Simulation summary

dinickel germanide [P63/mmc, hexagonal], substitutional manganese impurity at the nickel site (MnNi) (11-fold site), 1 out of 24; HSEsol; density of states within about 0.4 eV of the Fermi level: 0.366 states/eV per atom; spin polarisation near the Fermi level: 1.39 %; net spin moment of the cell: 4.071 μB; largest spin moment on one atom: 3.854 μB
ordered Sn0.375Ge0.375Si0.25 [Pm, monoclinic]; PBEsol; density of states within about 0.4 eV of the Fermi level: 0.081 states/eV per atom
C2UW [Pnma, orthorhombic]; PBEsol; density of states within about 0.4 eV of the Fermi level: 0.929 states/eV per atom
AsTeY [P4/nmm, tetragonal], neutral yttrium-on-tellurium antisite defect (YTe), periodic cell with 48 atoms; AM05 (remark: doubtful: the cells may differ in a second way, such as a distortion that only some of them made, so their differences needn't come from the stated change); density of states within about 0.4 eV of the Fermi level: 0.245 states/eV per atom
delta′-NbN [P63/mmc], Sb substituting for Nb, 1 in 18; BEEF-vdW; density of states within about 0.4 eV of the Fermi level: 0.250 states/eV per atom
Al2Ni2Zn [P4/mbm, tetragonal]; LDA; density of states within about 0.4 eV of the Fermi level: 0.250 states/eV per atom
Cu4PdY5 [P4/mmm, tetragonal], neutral vacant palladium site (VPd), periodic cell with 40 atoms; N12; density of states within about 0.4 eV of the Fermi level: 0.774 states/eV per atom
CaY2HfP4 [P2/m], neutral Ca vacancy, 32-atom cell; HSE06; density of states within about 0.4 eV of the Fermi level: 0.230 states/eV per atom
LaPtBi [P63mc], neutral La vacancy, 54-atom cell; HSE06; density of states within about 0.4 eV of the Fermi level: 0.179 states/eV per atom
Ga2Sc5Te [Fmmm, orthorhombic]; r2SCAN; density of states within about 0.4 eV of the Fermi level: 1.097 states/eV per atom
Hf4Ni9Ti5 [P31m, trigonal]; PBEsol; density of states within about 0.4 eV of the Fermi level: 1.038 states/eV per atom; spin polarisation near the Fermi level: 3.30 %; largest spin moment on one atom: 0.151 μB; energy of mixing from NiTi and NiHf in the P31m structure: 3.728 meV/atom
CIn2Ni6 [Fm-3m, cubic], neutral vacant indium site (VIn), periodic cell with 36 atoms; PBEsol; density of states within about 0.4 eV of the Fermi level: 0.504 states/eV per atom
B6C [R-3m, rhombohedral]; PBEsol; density of states within about 0.4 eV of the Fermi level: 0.160 states/eV per atom
Ga3O2Sc9 [P-3m1, trigonal], substitutional zinc impurity at the gallium site (ZnGa) (site 2 of 2), 1 out of 6; PBEsol; density of states within about 0.4 eV of the Fermi level: 0.809 states/eV per atom
C7Ta3Ti2V2 [R-3m, rhombohedral], substitutional fluorine impurity at the carbon site (F_{C}) (next to 6 Ta), F doping level: 4.76%; HSE06; density of states within about 0.4 eV of the Fermi level: 0.215 states/eV per atom
OSc6Y2 [Fm-3m, cubic], substitutional hafnium impurity at the yttrium site (HfY), 1 out of 8; PBEsol; density of states within about 0.4 eV of the Fermi level: 1.385 states/eV per atom